Simulation summary

amorphous Ga-Zn-O with Ga:Zn = 1:5, O atom (bonded to 1 Ga and 3 Zn; to 1 Ga and 2 Zn without the defect; 3.23 Å from the defect) at interstitial H (charge -1; as H on metal; nearest metals Zn at 1.6 Å, Zn at 2.7 Å, Zn at 2.8 Å, Zn at 3.0 Å and Zn at 3.2 Å)
functional: r2SCAN
remark: not checked against measurements; a learned potential made the glass; usually not the lowest form at this charge; includes a lasting rearrangement of the glass; without the cell's charged background, about 0.2 eV higher per unit of positive charge; with the core hole its sign may differ
O 1s binding energy shift without final-state effects, relative to the O average in the defect-free film: -0.21 eV
initial-state ΔBE(O 1s) vs. the same atom without the defect: 0.08 eV

CH3CH2CH2CH2 adsorbed on Mo/Si-terminated tetragonal MoSi2(110)
functional: rev-vdW-DF2
remark: this method missed its lab check
ΔE$_{form}$ (ref. CH$_4$(g) and H$_2$(g)): 1.92 eV

diamond cubic Si (space group Fd-3m), Au on Si's site next to B on Si's site, charge +1, C3v symmetry
functional: PBEsol at r²SCAN's lattice
mean bond length d_B–Si from the defect B to its 3 nearest Si atoms (64-atom host supercell, 1×1×1 k-mesh): 2.051 Å

a-SiOCN (11 at.% H, Si$_{40}$O$_{40}$N$_{18}$C$_{10}$H$_{14}$ supercell), one HCl molecule, energetically preferred site in one glass model, centered 2.77 Å from the nearest atom of the unperturbed network, closest approach H–O at 1.99 Å, guest at rest
functional: r²SCAN+rVV10
remark: the glass is a bond-switching model; for the intact gas, which may also react with the glass
molecular Bader charge: 0.00 e
length of the intramolecular bond (r$_{intra}$): 1.297 Å
max. atomic displ. (host atoms): 0.05 Å
glass strain energy: 0.02 eV

Si/h-BN (one atom on a pristine free-standing monolayer), position: landing site
functional: RPBE-D3(0) on r²SCAN+rVV10 geometries
magnetic moment from the integrated net spin density: 2 μB

fcc Rh(111) / 1 atomic plane of bcc Ta(110) / fcc Rh(111) junction, layers given from bottom to top, coincidence supercell of 11:9:11 surface cells, strain ≤ 0.4%, close-packed directions rotated by 5° then 5° from one crystal to the next, leads in twin orientation
functional: RPBE
remark: the same calculation in r2SCAN missed its lab check; an idealized interface
work of adhesion between the tantalum and the upper rhodium: 5.07 J m-2

the aqueous cleavage of the Si-O bond of SiF3-OB(OH)2 (a cluster model of borosilicate glass) by F⁻, 3 further explicit waters, etchant at 1 mol/L, associative path
functional: ωB97M-V/SMD//B3LYP-D4
remark: this method missed its lab check
ΔG(isolated reactants → Si–O cleavage TS4) at 25 °C: -21.1 kJ mol⁻¹
product-complex free energy at 25 °C, referenced to the free reactants: -41.5 kJ mol⁻¹

gas-phase reaction WCl3(OiPr)3 → WCl3(OiPr)2 + OiPr
functional: ωB97M(2)//PBE0-D3(BJ)
remark: not checked against measurements
bond dissociation enthalpy at 298 K: 316.4 kJ mol⁻¹